DFT results

Compound  Space group  Case  Method  Electron affinity χ [eV]
(0 0 1) WInO4 surface  P21/c  10.6 Å film  r²SCAN  4.65